DFT results

| Formula | System | Method | Remark | Result |
|---|---|---|---|---|
| gaseous TaF4(NHtBu) | name: (tert-butylamido)tetrafluorotantalum | PBE0-D3(BJ)//ωB97X-D3(BJ) | not checked against measurements | first vertical ionization energy 9.90 eV; VEA 0.39 eV; adiabatic electron affinity 0.77 eV; vertical photodetachment energy of the anion 1.50 eV |
| gaseous Rh(MeCp)(CO)2 | name: dicarbonyl(methylcyclopentadienyl)rhodium | B2GP-PLYP-D3(BJ)//ωB97X-D3(BJ) | not checked against measurements | first vertical ionization energy 7.54 eV; adiabatic ionisation potential (AIP) 7.34 eV; adiabatic electron affinity 0.61 eV; vertical photodetachment energy of the anion 1.40 eV |
| gaseous ZnEt(nPr) | name: ethyl(propyl)zinc | CCSD(T)//ωB97X-D3(BJ) | - | first vertical ionization energy 8.65 eV |
| gaseous MoCl(OH) | name: chloro(hydroxo)molybdenum | r2SCAN-D4//ωB97X-D3(BJ) | not checked against measurements | first vertical ionization energy 8.25 eV; adiabatic ionisation potential (AIP) 7.80 eV; VEA 0.69 eV; adiabatic electron affinity 1.45 eV; vertical photodetachment energy of the anion 1.94 eV |
| gaseous CrCp2 | name: bis(cyclopentadienyl)chromium | PBE0-D3(BJ)//ωB97X-D3(BJ) | - | first vertical ionization energy 5.36 eV; adiabatic ionisation potential (AIP) 5.31 eV |
| gaseous SnMe3Cl | name: chlorotrimethyltin | r2SCAN-D4//ωB97X-D3(BJ) | not checked against measurements | first vertical ionization energy 9.45 eV; adiabatic ionisation potential (AIP) 8.87 eV; adiabatic electron affinity 0.28 eV; vertical photodetachment energy of the anion 1.88 eV |
| gaseous AuI2 | name: gold diiodide | CCSD(T)//ωB97X-D3(BJ) | not checked against measurements | first vertical ionization energy 8.80 eV |
| gaseous C2F6 | name: hexafluoroethane | B2GP-PLYP-D3(BJ)//ωB97X-D3(BJ) | - | first vertical ionization energy 14.26 eV; adiabatic ionisation potential (AIP) 12.45 eV |
| gaseous CH2CN | name: cyanomethyl radical | ωB97M-V//ωB97X-D3(BJ) | not checked against measurements | first vertical ionization energy 10.21 eV; VEA 1.52 eV; vertical photodetachment energy of the anion 1.64 eV |
| gaseous MoCl2(CO)3 | name: tricarbonyldichloromolybdenum | PBE0-D3(BJ)//ωB97X-D3(BJ) | not checked against measurements; a ground state's spin is unsure | first vertical ionization energy 8.81 eV; adiabatic ionisation potential (AIP) 8.35 eV; VEA 2.44 eV; adiabatic electron affinity 3.27 eV |
| gaseous VOBr | name: bromooxovanadium | PBE0-D3(BJ)//ωB97X-D3(BJ) | not checked against measurements | first vertical ionization energy 9.29 eV; adiabatic ionisation potential (AIP) 8.73 eV; VEA 1.74 eV; adiabatic electron affinity 1.87 eV; vertical photodetachment energy of the anion 1.99 eV |
| gaseous BH3(PH3) | name: trihydrido(phosphine)boron | r2SCAN-D4//ωB97X-D3(BJ) | not checked against measurements | first vertical ionization energy 10.87 eV; adiabatic ionisation potential (AIP) 9.31 eV |
| gaseous Ga(SMe)3 | name: tris(methanethiolato)gallium | B2GP-PLYP-D3(BJ)//ωB97X-D3(BJ) | not checked against measurements | first vertical ionization energy 8.90 eV; adiabatic ionisation potential (AIP) 8.58 eV; adiabatic electron affinity 0.77 eV; vertical photodetachment energy of the anion 2.00 eV |
| gaseous i-Si4H10 | name: isotetrasilane | CCSD(T)//ωB97X-D3(BJ) | - | first vertical ionization energy 9.93 eV; adiabatic ionisation potential (AIP) 9.03 eV |
| gaseous WF3Cl3 | name: trichlorotrifluorotungsten | B2GP-PLYP-D3(BJ)//ωB97X-D3(BJ) | not checked against measurements | first vertical ionization energy 11.70 eV; adiabatic ionisation potential (AIP) 10.80 eV; VEA 3.53 eV; adiabatic electron affinity 3.82 eV; vertical photodetachment energy of the anion 4.04 eV |
| gaseous MeSO3H | name: methanesulfonic acid | PBE0-D3(BJ)//ωB97X-D3(BJ) | - | first vertical ionization energy 11.52 eV; adiabatic ionisation potential (AIP) 10.66 eV |
| gaseous HfCl4(NCMe) | name: (acetonitrile)tetrachlorohafnium | r2SCAN-D4//ωB97X-D3(BJ) | not checked against measurements | first vertical ionization energy 10.00 eV; adiabatic ionisation potential (AIP) 9.40 eV; VEA 0.53 eV; adiabatic electron affinity 1.43 eV; vertical photodetachment energy of the anion 2.97 eV |
| gaseous Sb(SiH3) | name: (silyl)antimony | B2GP-PLYP-D3(BJ)//ωB97X-D3(BJ) | not checked against measurements | first vertical ionization energy 8.34 eV; adiabatic ionisation potential (AIP) 8.20 eV; VEA 1.48 eV; adiabatic electron affinity 1.57 eV; vertical photodetachment energy of the anion 1.66 eV |
| gaseous AlClBr2 | name: dibromochloroaluminium | ωB97M-V//ωB97X-D3(BJ) | - | first vertical ionization energy 11.05 eV; adiabatic ionisation potential (AIP) 10.53 eV |
| gaseous MoCl2(CO) | name: carbonyldichloromolybdenum | ωB97M-V//ωB97X-D3(BJ) | not checked against measurements; a ground state's spin is unsure | first vertical ionization energy 8.76 eV; adiabatic ionisation potential (AIP) 8.17 eV; VEA 2.11 eV; adiabatic electron affinity 2.39 eV |
| gaseous AlH(OH)2 | name: hydridodihydroxoaluminium | B2GP-PLYP-D3(BJ)//ωB97X-D3(BJ) | not checked against measurements; an electronic state is unsure | first vertical ionization energy 12.14 eV |
| gaseous As(OMe) | name: methoxoarsenic | B2GP-PLYP-D3(BJ)//ωB97X-D3(BJ) | not checked against measurements | first vertical ionization energy 8.17 eV; adiabatic ionisation potential (AIP) 7.93 eV; VEA 0.67 eV; adiabatic electron affinity 0.80 eV; vertical photodetachment energy of the anion 0.86 eV |
| gaseous Ru(acac)(CO) | name: (acetylacetonato)(carbonyl)ruthenium | B2GP-PLYP-D3(BJ)//ωB97X-D3(BJ) | not checked against measurements | first vertical ionization energy 7.64 eV; adiabatic ionisation potential (AIP) 7.22 eV; VEA 1.05 eV |
| gaseous Mo(CO)4(PMe3) | name: tetracarbonyl(trimethylphosphine)molybdenum | ωB97M-V//ωB97X-D3(BJ) | not checked against measurements | first vertical ionization energy 7.31 eV; VEA 1.09 eV; adiabatic electron affinity 1.26 eV; vertical photodetachment energy of the anion 1.58 eV |